Task: estimate the r2SCAN+rVV10 result for a loss peak (mostly the antisymmetric C-H stretch of CH3 bonded to Si) in the infrared difference spectrum (after less before, reacting groups only, field normal to the surface, 20 cm-1 line width) of the step SiH2CH3* → SiH* + CH4(g) (at two bonded surface atoms (Si-SiH2CH3 and Si-H)) on otherwise H-covered Si(110) (1.3 nm² cell) (remark: the product may have lower forms).
Answer: harmonic wavenumber 3115 cm-1

Q: What does r²SCAN give for an O atom (bonded to 1 In and 2 Zn; 3.51 Å from the defect) at an O vacancy (charge +2; the missing O was bonded to 1 Ga and 3 Zn; nearest metals Ga at 2.3 Å, Zn at 2.6 Å, Zn at 3.1 Å, Zn at 3.5 Å and Ga at 3.6 Å) in low-density a-InGaZnO4 model with ρ = 5.53 g·cm⁻³ (remark: not checked against measurements; a learned potential made the glass; without the cell's charged background, about 0.2 eV higher per unit of positive charge; with the core hole its sign may differ)?
A: The initial-state O 1s binding-energy shift (relative to its element's mean in the defect-free film) is -0.50 eV and the initial-state O 1s binding-energy shift (relative to the same atom without the defect) is 0.21 eV.

Task: estimate the r2SCAN+rVV10 result for the reaction C (adatom) + Ge (top layer) → C (top layer) + Ge (adatom) (incorporation of an adatom) on clean Ge(001)-2×1 (2.56 nm² cell) (remark: includes a rearrangement of the surface).
Answer: mean length of the C atom's bonds to the host (in the top layer) 2.05 Å

Task: estimate the HSE06 on r2SCAN+rVV10 geometries result for a 6-monolayer-thick MoS2 film stacked AbA/BcB/AbA/BcB/AbA/BcB from bottom to top (stacking listed bottom to top, anions in uppercase) (remark: not checked against measurements).
Answer: share of the valence band maximum on layer 6 from the bottom 3 %, conduction band minimum relative to the vacuum above (at K) -4.269 eV, share of the conduction band minimum on layer 1 from the bottom 0.00 %, share of the conduction band minimum on layer 2 from the bottom 0.00 %, share of the conduction band minimum on layer 3 from the bottom 50 % and share of the conduction band minimum on layer 4 from the bottom 0.00 %

Task: estimate the transition-state theory on PBE0-D3(BJ) result for the gas-phase reaction BH2(NiPr2) → BH3 + iPrN=CMe2 (remark: not checked against measurements; the saddle lies below the separated products).
Answer: log10 of the high-pressure rate constant in s⁻¹ (200 °C) -7.1, log10 of the high-pressure rate constant in s⁻¹ (300 °C) -3.1 and log10 of the high-pressure rate constant in s⁻¹ (400 °C) -0.6

Task: estimate the HSE result for a substitutional tin impurity at the hafnium site (Sn_Hf) in baddeleyite-type HfO2 (μ_tot(q = -1) = 1 μB, μ_tot(q = -2) = 0 μB) (remark: one charge is never the lowest (negative U)).
Answer: transition level above valence band (-1/-2) 4.34 eV and transition level below conduction band (-1/-2) 1.38 eV

Q: What does r²SCAN give for a substitutional iridium impurity at the silicon site (Ir_Si) in quartz (SiO2) [P3221] (defect charge of +1)?
A: The Bader charge of O (one atom 3.5 Å from the defect's centre) is -1.61 e, the Bader charge of O (mean over 2 atoms 3.6 Å from the defect's centre) is -1.61 e, the Bader charge of O (one atom 3.7 Å from the defect's centre) is -1.62 e and the Bader charge of O (one atom 3.9 Å from the defect's centre) is -1.61 e.

Task: estimate the HSE result for Ru_Mo defect in a free-standing 2H-MoSe2 monolayer.
Answer: most stable charge with Fermi level in mid gap 0.00 e, highest stable charge 1 e and lowest stable charge -1 e

Task: estimate the r²SCAN result for Ru on Ir's site in Ir [Fm-3m].
Answer: Bader charge of Ru 0.38 e, magnetic moment of Ru 0.0 μB, relaxation volume -0.7 Å³ and shortest Ru-Ir distance 2.71 Å

Q: What does optB88-vdW//rev-vdW-DF2 give for the reaction CCHCHCO* → CCHCHC* + O* on Rh(211) (remark: not checked against measurements)?
A: The reaction energy (each species adsorbed separately) is -0.14 eV.

Q: What does r2SCAN+rVV10 give for atomic F adsorbed on amorphous Si2N2O with 1.7 NH2, 3.4 OH and 3.4 NH per nm² (surface concentration 0.85E14 cm-2) (remark: one small patch, and a learned potential made the glass; the surface is metastable, as it has a lower form; a bond of the surface opens)?
A: The net Bader charge on the adsorbate is -0.88 e, the vacuum level shift on adsorption is 0.18 eV and the magnitude of the adsorbate's Hirshfeld spin moment is 0.00 μB.

Q: What does LAK give for N_i in a supercell of a-SiO2 between TaN(001) electrode slabs with an added 4.0 O per nm² (2.0 Å from the terminating plane of the electrode at interface 1, density per area 8.0×10¹³ cm⁻²) (remark: one site in one model; includes a wider rearrangement of the stack; another form of the defect shifts it differently; only its sign was checked against measurements)?
A: The shift of the electron barrier (positive if the effective work function rises) is 0.34 eV.

Q: What does HSE06 ΔSCF on r2SCAN+rVV10 geometries give for a C atom (in C5HF6O2; bonded to O and 2 C) of reacted hexafluoroacetylacetone (enol) (split into C5HF6O2 (on Ga and O) and H (on O)) on bare (010)-oriented β-Ga2O3 surface (areal coverage of 0.73 per square nanometer) (remark: its lab check passed, but had no case like this; the surface is metastable, as it has a lower form; other products may be lower; less sure, as electrons probably drifted into a level that the hole pulls down)?
A: The core-level C 1s binding energy (from the vacuum level of the adsorbate-free surface, calibrated to one measured line) is 293.80 eV.

Task: estimate the LDA result for perovskite (BaZrO3)_8 containing 4 substitutional Ca at Ba positions (stress-free crystal modeled by one SQS with Pm symmetry, pseudocubic lattice constants a ≤ b ≤ c) (remark: the same calculation in PBEsol on the r2SCAN+rVV10 structure missed its lab check).
Answer: optical permittivity along a 4.84, optical permittivity along b 4.80 and optical permittivity along c 4.84

Q: What does r²SCAN give for a substitutional nickel impurity at the cobalt site (Ni_Co) in CoSi2 [Fm-3m] (chemical potentials bounded by the elemental phases or spontaneous vacancy formation, competing compounds not considered) (remark: not checked against measurements)?
A: The solution energy (Co-rich, Ni from bulk Ni) is -0.25 eV and the solution energy (Si-rich, Ni from bulk Ni) is -1.48 eV.

Task: estimate the PBEsol on r2SCAN+rVV10 geometries result for KTaO3 with the perovskite structure ((001)-oriented film under +2% biaxial strain, Amm2 phase, pseudocubic axes with a ≤ b) (remark: not checked against measurements).
Answer: mean Born effective charge of K along a 1.17 e, mean Born effective charge of K along b 1.17 e, mean Born effective charge of K along c 1.16 e, mean Born effective charge of Ta along a 7.67 e, mean Born effective charge of Ta along b 7.67 e and mean Born effective charge of Ta along c 8.51 e

Task: estimate the ωB97X-D3(BJ) (ωB97X-V for some structures) result for the reactant complex of the gas-phase silylation Ni(tmeda)Cl2 + Si2H6 → Ni(tmeda)(SiH3)Cl + SiH3Cl (triplet; tmeda: tetramethylethylenediamine).
Answer: entropy at 298 K and 1 bar relative to the separated reactants -153.7 J/(mol K)

Q: What does PBE0-D3(BJ)//ωB97X-D3(BJ) give for an intermediate of the gas-phase ligand exchange Pt(MeCp)(CH3)3 + AlH3 → PtH(CH3)3 + AlH2(MeCp) (in the singlet state, with the new bonds and those yet to be cleaved) (remark: not checked against measurements)?
A: The enthalpy at 298 K relative to the separated reactants is -138.5 kJ/mol.

Q: What does transition-state theory on RPBE with r2SCAN+rVV10's prefactor give for a single Mo adatom on Mo(110) with 25% of the surface-layer atoms replaced by Ni (remark: not checked against measurements; the added element's arrangement is assumed; the prefactor is assumed, and may be tenfold off)?
A: The rate per path of exchange with a surface atom (25 °C) is 1.1e-07 s⁻¹, the rate per path of exchange with a surface atom (100 °C) is 0.00091 s⁻¹, the rate per path of exchange with a surface atom (250 °C) is 26 s⁻¹ and the rate per path of exchange with a surface atom (400 °C) is 7500 s⁻¹.

Q: What does r2SCAN+rVV10 give for the ligand transfer F* + Sn(acac)2 → acac* + SnF(acac), which hands acac to the added Al atom (originally bonded to 5 F) on α-AlF3(01-12) plus one AlF3 unit (1.92 nm² slab cell)?
A: The zero-point correction to the activation barrier (from the adsorbed state) is -0.02 eV, the zero-point correction to the transition-state energy (relative to the separated reactants) is -0.02 eV and the zero-point correction to the adsorption energy before reaction is 0 eV.

Q: What does r2SCAN ΔSCF on r2SCAN+rVV10 geometries give for an O atom (bonded to H and C, and to Ti of the surface; donating an H bond to N) of intact adsorbed iPrOH on TiN(100) (clean surface) (areal coverage of 0.86 per square nanometer) (remark: not checked against measurements; the hole is probably overscreened in this small cell)?
A: The core-level O 1s binding-energy shift (relative to O bonded to H and C in gaseous iPrOH, after adding the adsorbate-free surface's work function) is -1.57 eV and the final-state (screening) part of the O 1s shift (relative to O bonded to H and C in gaseous iPrOH, after adding the adsorbate-free surface's work function) is -2.70 eV.

Q: What does LAK give for In3Pd2 [P-3m1] (remark: not checked against measurements)?
A: The ballistic conductance per area (across the (0001) plane) is 0.418 ×10¹⁵ S/m², the ballistic conductance per area (across the (10-10) plane) is 0.533 ×10¹⁵ S/m², the ballistic conductance per area (across the (11-20) plane) is 0.518 ×10¹⁵ S/m², the ballistic conductance per area (across the (10-11) plane) is 0.509 ×10¹⁵ S/m² and the ballistic conductance per area (mean over all planes) is 0.499 ×10¹⁵ S/m².

Task: estimate the ωB97X-D3(BJ) result for gaseous PhOMe⁺ (doublet, cation of: anisole).
Answer: Hirshfeld charge on the CH3 group 0.28 e, Hirshfeld charge on the O atom -0.02 e, Hirshfeld charge on the C atom that bears no H 0.17 e, least positive Hirshfeld charge on one CH group 0.08 e, most positive Hirshfeld charge on one CH group 0.17 e and Hirshfeld spin population on the CH3 group 0.02

Q: What does dielectric-dependent range-separated hybrid r2SCAN give for C on Se's site in free-standing monolayer 1T-SnSe2?
A: The most stable charge with Fermi level in mid gap is 1 e, the highest stable charge is 2 e and the lowest stable charge is -1 e.